Simulation summary

Formula  Case  Functional  Remark  Result
surface reaction between Zn(C$_{2}$H$_{5}$)$_{2}$* and MoO$_{2}$Br$_{2}$* giving Zn(C$_{2}$H$_{5}$)$_{2}$Br* and MoO$_{2}$Br* on molybdenum (110)  -  harmonic transition-state theory on optB88-vdW//rev-vdW-DF2  the same calculation in rev-vdW-DF2 missed its lab check on barriers; no saddle, and the path may rise further; a reactant or product has no intact minimum  log10 of the forward rate constant in s⁻¹ (200 °C, per site at unit coverages) 3.3; log10 of the forward rate constant in s⁻¹ (300 °C, per site at unit coverages) 4.8; log10 of the forward rate constant in s⁻¹ (400 °C, per site at unit coverages) 5.8
argutite (GeO$_{2}$)  molybdenum incorporated on the germanium sublattice, lowest-energy configuration for each charge state  r²SCAN  the supercell may bias an open shell's anisotropy; not checked against measurements  lowest principal value of the elastic dipole (positive if it expands the crystal) (charge +1, Fermi level at the valence band top) 7.0 eV; middle principal value of the elastic dipole (positive if it expands the crystal) (charge +1, Fermi level at the valence band top) 7.4 eV; highest principal value of the elastic dipole (positive if it expands the crystal) (charge +1, Fermi level at the valence band top) 14.4 eV